[r2SCAN+rVV10] one H2 molecule on free-standing monolayer h-BN with a ten-atom hole (two fused rings) whose 8 rim atoms each carry one H, at the saddle point for crossing the sheet, with one of the relaxed defect's two inequivalent sides defined as upper: enlargement of the opening, measured as the mean in-plane movement of the guest's nearest neighbours away from it = 0.03 Å, largest shift in position of a sheet atom = 0.64 Å, sheet distortion energy ΔE_dist = 0.03 eV, net magnetic moment = 0.00 μB
[r2SCAN+rVV10] one NH3 molecule on free-standing graphene with a six-atom hole (one ring) whose 6 rim atoms are replaced by O, at the transition state for passing through: enlargement of the opening, measured as the mean in-plane movement of the guest's nearest neighbours away from it = 0.03 Å, largest shift in position of a sheet atom = 0.03 Å, sheet distortion energy ΔE_dist = 0.02 eV, net magnetic moment = 0.00 μB